| Crystal | Space group | System | Theory | Remark | Result |
|---|---|---|---|---|---|
| gaseous Rh(hfac)(CO)⁺ | - | doublet, cation of: carbonyl(hexafluoroacetylacetonato)rhodium | ωB97X-D3(BJ) | - | net atomic charge of rhodium in the Hirshfeld scheme 0.73 e; Hirshfeld charge on the hexafluoroacetylacetonato ligand 0.06 e; Hirshfeld fragment charge of CO 0.22 e; spin population (Hirshfeld) of the rhodium atom 0.97; Hirshfeld spin population on the hexafluoroacetylacetonato ligand 0.02; Hirshfeld ρ_s(CO ligand) 0.00 |
| monoclinic HfO2 | - | Na atom occupying a Hf lattice site (NaHf), spin state with total moment 1 μB for defect charge -2 and 0 μB for defect charge -3 | r2SCAN | one charge is never the lowest (negative U); the host also self-traps holes; from an extrapolated curve; such barriers missed their lab check, and real ones can be far lower | height of the crossing point above the initial-state minimum in the configuration coordinate diagram, hole capture at q = -3 0.02 eV; activation barrier for capture of a hole at charge -3, Marcus model 0.06 eV |
| diamond-cubic Ge | Fd-3m | O on Ge's site, net spin 1 μB at charge -1 and 0 μB at charge -2 | DD-r²SCAN | it has rearranged away from the named sites; such values missed their lab check | free-to-bound emission linewidth at 0 K (hole capture in charge state -2) 0.09 eV |
| amorphous SiO2 | - | reaction Si-O + NH3 → Si-NH2 + H-O of one molecule with one Si-O bond, at one 1.65 Å bond picked for a low transition state and for a low product, with the attacked Si bonded to 4 O, and the leaving O to 2 Si at an angle of 157° to the bond | r²SCAN+rVV10 | this method missed its lab check on reaction energies; a learned potential made the glass | Gibbs free energy of reaction at 25 °C with each gas at 1 bar 0.24 eV; Gibbs free energy of reaction at 400 °C with each gas at 1 bar 0.88 eV; Gibbs free energy of reaction at 900 °C with each gas at 1 bar 1.67 eV |
| Si0.5Ge0.5(100)-(2×1), with one F on each dimer atom | - | etch step (*Si)2(*SiF)GeF + F2(g) → (*Si)2GeF2 + *SiF2 (F2 breaking the Ge-Si dimer bond), at a site where one Ge atom starts bonded to F at 1.74, Si at 2.40, Si at 2.41, Si at 2.46 Å, 1.22 nm² cell | rev-vdW-DF2//r²SCAN+rVV10 | not checked against measurements; one random arrangement of the alloy | product energy with respect to the separated reactants -7.20 eV |
| the gas-phase dissociation AlCl2(NC4H8) → AlCl2 + NC4H8 | - | ligand: pyrrolidino | r²SCAN-D4//ωB97X-D3(BJ) | not checked against measurements | D_0 3.63 eV |
| an adatom of Li on free-standing monolayer 2H-WSe2 | - | - | HSE06 | such sites, shapes and spins missed their lab check | elevation of the lithium atom above the sheet's outer plane of atoms with charge 0 1.48 Å; Bader charge of the Li atom in charge state 0 0.89 e; net magnetic moment from spin at q = -1 0.0 Bohr magnetons; d_NN(Li–Se), q = -1 2.43 Å; elevation of the lithium atom above the sheet's outer plane of atoms with charge -1 1.48 Å; Bader charge of the Li atom in charge state -1 0.88 e |
| a shorted capacitor of wurtzite Al0.67Sc0.33N (0001) between Ti-ended TiN(111) electrodes | - | 8 cation planes thick, ordered alloy with zigzag chains of the rarer cation, rock-salt TiN strained to fit the film, single domain, with 1/3 N added for each outermost cation at its top interface, polarized toward the top interface | RPBE on r²SCAN+rVV10 geometries | the same calculation in HSE06 missed its lab check; the electrode is strained by up to 5.6% | electron barrier height for polarization directed away from the interface 0.57 eV; conduction-band offset from the electrode Fermi level (P toward the interface) 1.47 eV; p-type Schottky barrier with polarisation pointing away from the interface 2.45 eV; hole Schottky barrier height with polarization pointing toward the interface 1.56 eV |
| the gas-phase ion-pair formation e⁻ + ReH3 → ReH2⁺ + H⁻ + e⁻ | - | - | r²SCAN-D4//ωB97X-D3(BJ) | not checked against measurements; a ground state's spin is unsure | thermodynamic threshold (T = 0 K) 9.55 eV |
| hydroxylated monoclinic ZrO2(-111), with 4.5 bridging OH per nm² | - | intact adsorbed hexafluoroacetylacetone (enol), coverage 0.75 per nm² | r²SCAN on r²SCAN+rVV10 geometries | at best metastable, as a reacted form is lower; a bond of the surface opens | adsorption-induced vacuum level shift ΔE_vac (relative to the surface without adsorbate) 0.49 eV |
| bare Al(111) | - | In atom (in C2H6In; bonded to 2 C, and to 2 Al of the surface) of reacted InMe3 (split into C2H6In (on Al) and CH3 (on Al)), coverage 0.91 per nm² | r²SCAN on r²SCAN+rVV10 geometries | other products may be lower | Q_Bader of In (ground state) 0.63 e; Bader charge on core-ionised In, counting the hole's positive charge 0.46 e; Bader electrons gained by the adsorbate upon core-hole creation (overestimates the charge transfer) 1.14 |
| enol form of acetylacetone adsorbed on the clean AlN(10-10) surface | - | coverage 1.08 per nm², reacted: split into C5H7O2 (on Al and N) and H (on N), 1 O-H bond opened | ωB97M-V//r²SCAN+rVV10 | not checked against measurements; other products may be lower | E_ads for reactive adsorption from the gas phase (negative if exothermic) -5.31 eV |
| fluorine substituting for oxygen in amorphous indium gallium zinc oxide (In:Ga:Zn = 2:1:3) | - | n-type limit (E_F at the CBM), chemical potentials set by ½F2 and ½O2, original first shell of the O site: Ga at 1.87 Å, Zn at 1.97, 2.02 and 2.20 Å | DD-PBE0 | a learned potential made the glass; not checked against measurements; one site in one model; includes a lasting rearrangement of the glass | energy required to form the defect in charge state -1 -0.10 eV |
| freestanding (100)-oriented tetragonal Hf0.5Zr0.5O2 (P42/nmc) thin film with a thickness of 12 cation layers | - | pristine surface, alternating planes of hafnium and zirconium, indexed using lattice parameters 3.6, 3.6 and 5.2 Å | r²SCAN+rVV10 | not checked against measurements; it may have no barrier to the lower form; only metastable | ECN of cation layer 1 from the higher-vacuum-level face 5.5; ECN of cation layer 2 from the higher-vacuum-level face 6.4; ECN of cation layer 3 from the higher-vacuum-level face 7.0; ECN of cation layer 4 from the higher-vacuum-level face 6.6; ECN of cation layer 5 from the higher-vacuum-level face 6.8; ECN of cation layer 6 from the higher-vacuum-level face 6.6 |
| [Cu(H3SiO4)(OH)(H2O)3](aq) | - | square pyramidal, doublet, ligand bound by 1 O, protonated at O ×3; ligand, in any protonation state: silicate | ωB97M-V/SMD//B3LYP-D4 with no outer waters | - | HOMO energy -9.902 eV; LUMO eigenvalue (state may have diffuse character) -0.126 eV; implicit-solvent free energy of solvation -208.7 kJ mol⁻¹; μ 15.62 D |
| clean TiN(100) | - | N atom (bonded to 2 C and Ta; N-C 1.44 to 1.46 Å, N-Ta 2.05 Å) of intact adsorbed Ta(NMe2)5, at a coverage of 0.86/nm² | r²SCAN ΔSCF on r²SCAN+rVV10 geometries | not checked against measurements; the hole is probably overscreened in this small cell | core-level N 1s binding-energy shift (relative to N bonded to 2 C and Ta in gaseous Ta(NMe2)5, 1.45, 1.45 and 2.04 Å from its heavy neighbours, after adding the adsorbate-free surface's work function) -1.43 eV; final-state (screening) part of the N 1s shift (relative to N bonded to 2 C and Ta in gaseous Ta(NMe2)5, 1.45, 1.45 and 2.04 Å from its heavy neighbours, after adding the adsorbate-free surface's work function) -1.99 eV |
| one W atom on free-standing monolayer h-BN with a four-atom hole (one B and its three neighbours) | - | - | r²SCAN+rVV10 | not checked against measurements; the atom falls into the opening, which then holds it; leaving the opening costs more | cross-layer diffusion barrier starting at the landing site 0.00 eV |
| gas-phase ion-pair formation e⁻ + GeN → Ge⁻ + N⁺ + e⁻ | - | parent molecule: germanium mononitride | B2GP-PLYP-D3(BJ)//ωB97X-D3(BJ) | not checked against measurements; spin-contaminated | thermodynamic threshold (T = 0 K) 16.66 eV |
| wurtzite Al0.75Sc0.25N with Si on 6.25% of the cation sites and compensating vacancies on 2.08% of the cation sites | - | (0001) film at +3% biaxial strain, one quasi-random Al32Sc12Si3N48 cell | LDA | the same calculation in r2SCAN+rVV10 missed its lab check; functionals disagree widely | electromechanical coupling factor kt² 48.0 % |
| epitaxial Au film lattice-matched in plane to the bare TaC(100) substrate | - | film thickness 1 ML | r²SCAN+rVV10 | - | work function 4.62 eV; min. distance, first deposited layer to substrate tantalum atoms 2.70 Å; Bader atomic charge averaged over the first layer -0.25 e; top-layer spin magnetic moment per atom (Hirshfeld, absolute value) 0.00 Bohr magnetons; top-layer d-band centroid relative to the Fermi energy -3.07 eV |
| monoclinic (P21/c) ZrO2 with Ge on 3.12% of the cation sites | - | stress-free, one quasi-random Zr31GeO64 cell | r²SCAN+rVV10 | - | Z*(Ge), mean 4.50 e; Z*(Zr), mean 5.29 e; Z*(O), mean -2.64 e |
| the gas-phase reaction SiH3(SMe) → SiH3 + SMe | - | - | PBE0-D3(BJ) | - | Si-S internuclear distance to the outgoing ligand in the undissociated reactant 2.125 Å; total Mayer-Wiberg bond order to the leaving ligand 1.00; relaxed force constant of the dissociating bond 251 N/m; q_Bader(LG), reactant (LG = leaving group) -0.68 e; electronic dissociation energy to frozen fragments 357 kJ mol⁻¹ |
| R-type MoS2 homobilayer with AbA AbA stacking | - | +4% equibiaxial strain, bottom-up stacking notation, uppercase anions | optB86b-vdW | not checked against measurements; sensitive to the choice of valence shells | ΔE relative to AbA BcB stacking 80.48 meV per unit cell; vertical separation between the closest atomic planes of neighboring layers 3.638 Å |
| O_i in a TaN(001)/a-SiO2/TaN(001) stack with 4.0 extra O atoms/nm² | - | at a depth of 3.3 Å into the electrode from interface 1, 8.0×10¹³ cm⁻² | HSE06 | one site in one model | q_B(O), the net Bader charge -1.32 e |
| gaseous TiCpF | - | name: (cyclopentadienyl)fluorotitanium | CCSD(T)//ωB97X-D3(BJ) | not checked against measurements | IP_vert 6.61 eV; adiabatic ionization energy 6.46 eV; vertical electron affinity (VEA) 0.35 eV |
| Zn in place of one Si atom 2.1 Å below the Sc-terminated ScSi(010) surface | - | axes c < a < b | r²SCAN+rVV10 on rescaled rev-vdW-DF2 geometries | the same calculation in rev-vdW-DF2 missed its lab check on pure metals; run without spin, though it may be magnetic; reference state: run without spin, though it may be magnetic | impurity segregation energy, E(this site) − E(same site type 5.4 Å deep) -0.16 eV |
| free pair of neutral barium and tantalum atoms | - | collision: head-on, energy: CM frame, electronic state: lowest found | scalar-relativistic Hartree-Fock | not checked against measurements | r_min at 300 eV 1.019 Å; r_min at 1000 eV 0.757 Å; r_min at 3000 eV 0.557 Å |
| Ir3 cluster adsorbed on monolayer MoSe2 | - | lowest-energy structure found, unreacted with the surface | rev-vdW-DF2 | the same calculation in r2SCAN+rVV10 missed its lab check | excess energy per atom relative to the bulk metal 3.47 eV; E_b/n relative to isolated gas-phase atoms (positive = bound) 4.24 eV |
| amorphous indium gallium zinc oxide with an atomic ratio of In:Ga:Zn = 4:1:1 | - | O atom (bonded to 3 In and 1 Zn; 2.47 Å from the defect) at an O vacancy (charge +2; the missing O was bonded to 4 In; nearest metals In at 2.3 Å, In at 2.3 Å, In at 2.5 Å, In at 2.6 Å and Ga at 3.7 Å) | HSE06 on r²SCAN geometries | such values missed their lab check; a learned potential made the glass | ¹⁷O quadrupolar coupling constant C_Q -2.38 MHz |
| wurtzite AlN with 33.3% La on the cation sublattice | - | (0001) film, -2% biaxial strain, one Al32La16N48 SQS, single-domain | LDA | not checked against measurements | e33 0.96 C/m²; e31 -0.96 C/m²; e15 -0.93 C/m²; e31,f -1.37 C/m² |
| OH-terminated amorphous Al2O3 (7.2 OH nm⁻²) | - | reaction O-H* + MoCl5 → O-MoCl4* + HCl at a full inhibitor layer of butanoic acid (bound by nPrCOOH + OH* → C4H7O2* + H2O; 4.5 per nm²), less one molecule per cell,, simulation cell cross-section 1.11 nm² | HSE06-D3(BJ)//r²SCAN+rVV10 | not checked against measurements; a surface atom is drawn up, over an unknown barrier; one patch of a glass that a learned potential made; the reference layer relaxed to a lower form; the separated products may be too high; the slab has a lower form | overall energy change of reaction from isolated reactants to isolated products -0.45 eV |
| Ir atom inserted into amorphous Si3N4 | - | +2 charge state, Fermi level at the middle of the gap, averaged over supercells using the most stable site in each | PBEsol on r²SCAN geometries | not checked against measurements; a learned potential made the glass; the guest binds to a flaw of the glass in some cells | E_sol vs. bulk Ir 4.06 eV; solution energy relative to an isolated Ir atom -4.32 eV |